Calculations on monoclinic P21/c HfO$_2$ doped with 6.25% Ti on the cation sites (-2% biaxial strain relative to the polar phase's (001) plane, lowest-energy orientation for this phase, one Hf$_{30}$Ti$_2$O$_{64}$ SQS cell) with PBEsol (remark: not checked against measurements) yield a ΔE vs. polar Pca21 film of -56.5 meV per formula unit.
With HSE06 on r2SCAN+rVV10 geometries, we obtain for antipolar Pbca-ZrO$_2$ with 6.25% of the host cations replaced by cerium (-3% biaxial strain relative to the polar phase's (001) plane, lowest-energy orientation for this phase, one Zr$_{30}$Ce$_2$O$_{64}$ SQS cell) (remark: not checked against measurements) a ΔE vs. polar Pca21 film of -70.6 meV per formula unit.
Calculations on monoclinic P21/c ZrO$_2$ doped with 6.25% Ti on the cation sites (+2% biaxial strain relative to the polar phase's (111) plane, lowest-energy orientation for this phase, one Zr$_{30}$Ti$_2$O$_{64}$ SQS cell) with HSE06 on r2SCAN+rVV10 geometries (remark: not checked against measurements) yield a ΔE vs. polar Pca21 film of -7.5 meV per formula unit.
With r2SCAN+rVV10, we obtain for Ti:Hf$_{0.5}$Zr$_{0.5}$O$_2$ in the non-polar Pbcn phase, 6.25% Ti on cation sites (0% biaxial strain relative to the polar phase's (001) plane, lowest-energy orientation for this phase, one Hf$_{15}$Zr$_{15}$Ti$_2$O$_{64}$ SQS cell) (remark: not checked against measurements) a ΔE vs. polar Pca21 film of 82.2 meV per formula unit.